BaMgSn (#62) / r²SCAN / nearest-neighbour Mg–Sn distance: 3.03 Å / nearest-neighbour Ba–Mg distance: 3.56 Å